{"compound": "rhombohedral Zr2WTi2C5", "space_group": "R-3m, No. 166", "system": "carbon-site phosphorus (next to 6 Ti), site fraction 1/20", "method": "r2SCAN+SOC", "remark": "doubtful: it includes the strain energy of another functional's geometry", "substitution energy [eV]": 0.4}
{"compound": "tetragonal YRhPO", "space_group": "P4/nmm, No. 129", "method": "MACE-MPA-0 (machine-learned potential)", "average volume per atom [Å^3/atom]": 16}
{"compound": "orthorhombic In3As2Sb", "space_group": "Cmc21, No. 36", "method": "MACE-MPA-0 (machine-learned potential)", "formation energy [eV per atom]": -0.2}
{"compound": "Ti3Ni4", "space_group": "R-3", "system": "Sc substituting for Ni (14-fold site), 1 in 16", "method": "r2SCAN", "cell parameter a [Å]": 11.21, "unit cell dimension c [Å]": 5.134, "average distance from the dopant site to its 14 nearest neighbors [Å]": 2.795, "relative change in volume per atom [%]": 3.586}
{"compound": "monoclinic FrLiAg2S2", "space_group": "C2/m, No. 12", "method": "HSE06", "volumetric mass density [g/cc]": 4.146, "mean NN distance [Å]": 2.567, "cell parameter a [Å]": 10.04, "length of lattice vector b [Å]": 6.018, "unit cell dimension c [Å]": 6.758, "conventional-cell β [degrees]": 90.16}
{"compound": "trigonal CdTiTeO6", "space_group": "P312, No. 149", "system": "neutral vacant oxygen site, 27-atom host supercell, chemical potentials taken from the elemental phases", "method": "r2SCAN+rVV10", "ΔE_f [eV]": 2.9}
{"compound": "cubic Mn3Pt", "space_group": "Pm-3m, No. 221", "system": "(3 1 1) face, 6.5-Å-thick slab", "method": "PBEsol", "remark": "doubtful", "mean NN distance [Å]": 2.497, "slab thickness d between the centres of the outermost atoms [Å]": 5.870, "shortest interatomic distance [Å]": 2.461}
{"compound": "rhombohedral ordered CdAl0.25Ga0.75AsS", "space_group": "R3m, No. 160", "method": "HSE06", "formation energy [eV per atom]": -0.6}
{"compound": "rhombohedral LiOsF6", "space_group": "R-3, No. 148", "system": "(10-10) face, 4.6-Å-thick slab", "method": "WC", "remark": "doubtful: it includes the strain energy of another functional's geometry", "E_surf [J m⁻²]": 0.1}
{"compound": "tetragonal Sc2Ag3", "space_group": "I4/mmm, No. 139", "system": "(1 1 0) face, 7.4-Å-thick slab", "method": "PBEsol", "density of states within about 0.2 eV of the Fermi energy [states/eV per atom]": 0.977}
{"compound": "tetragonal Hf4NbN4", "space_group": "I4/m, No. 87", "system": "neutral vacant niobium site, 36 atoms per supercell", "method": "r2SCAN", "density of states within about 0.4 eV of the Fermi energy [states/eV per atom]": 0.285}
{"compound": "tetragonal Sr2CaPd3Sb4", "space_group": "P-4m2, No. 115", "system": "neutral vacant antimony site (site 2 of 3), 30-atom host supercell, chemical potentials taken from the elemental phases", "method": "PBEsol", "ΔE_f [eV]": 1.2}